Within transition-state theory on HSE06-D3(BJ)//r2SCAN+rVV10, the reaction P(SiH3)3(g) → P(SiH3)2* + SiH3* (dissociative adsorption) at two neighbouring rebonded atoms at a step's foot (bare Si and bare Si) on 2×1-reconstructed Si(001) with rebonded SB steps, otherwise H-terminated (4.73 nm² cell) (remark: r2SCAN+rVV10 missed its lab check on barriers) is found to have a log10 of the rate constant of crossing the barrier in s⁻¹ (from the adsorbed state, 400 °C) of 12.0, a log10 of the rate constant of crossing the barrier in s⁻¹ (from the adsorbed state, 600 °C) of 12.1, a log10 of the rate constant of crossing the barrier in s⁻¹ (from the adsorbed state, 800 °C) of 12.2 and a log10 of the rate constant of crossing the barrier in s⁻¹ (from the adsorbed state, 1000 °C) of 12.2.

The etch step (*O)3Si(OH) + HF(g) + HF(g) → (*O)2SiF(OH) + *OH + HF(g) (HF breaking the Si-O back bond, with a second HF as the proton's relay) on silanol-terminated alpha-cristobalite SiO2 (101) surface, 4.9 OH nm⁻², all single silanols (1.63 nm² cell) was studied in transition-state theory on RPBE//r2SCAN+rVV10 (remark: r2SCAN+rVV10 missed its lab check on barriers), where its log10 of the rate constant of crossing the barrier in s⁻¹ (from the adsorbed state, 25 °C) equals -13.0, its log10 of the rate constant of crossing the barrier in s⁻¹ (from the adsorbed state, 250 °C) equals -2.2 and its log10 of the rate constant of crossing the barrier in s⁻¹ (from the adsorbed state, 600 °C) equals 3.5.